Formula  Method  Remark  Surface-diffusion hop rate per path, lowest-barrier direction, 25 °C [s⁻¹]  Surface-diffusion hop rate per path, lowest-barrier direction, 100 °C [s⁻¹]  Surface-diffusion hop rate per path, lowest-barrier direction, 250 °C [s⁻¹]  Surface-diffusion hop rate per path, lowest-barrier direction, 400 °C [s⁻¹]
single Cu adatom atop a coherently strained Ni monolayer on Cu(100)  transition-state theory on RPBE with PBEsol's prefactor  not checked against measurements; the added element's arrangement is assumed  590  56000  9.9e+06  1.8e+08
lone cobalt adatom on a pseudomorphic W monolayer film on Ru(0001)  transition-state theory on PBEsol with r²SCAN+rVV10's prefactor  not checked against measurements; functionals disagree on its spin; the added element's arrangement is assumed  8.7e+07  7e+08  7.5e+09  2.8e+10